Calculations on AuIn4 (space group Ccce) with GGA-PBE yield an energy of formation of -0.13 eV/atom.

With PET-OMAD-S (machine-learned potential), we obtain for ordered Al$_{0.5}$Ga$_{0.5}$As (space group P-4m2) an energy of formation of -0.37 eV/atom.